Computed values

[r²SCAN] tetragonal MnRh4AuGa2 (P4/mmm, no. 123): average volume per atom = 14.2 Å3/atom
[r²SCAN] cubic YRh4In (F-43m, no. 216): R at λ = 450 nm = 62 %, R at λ = 550 nm = 66 %, R at λ = 633 nm = 70 %, R at λ = 650 nm = 69 %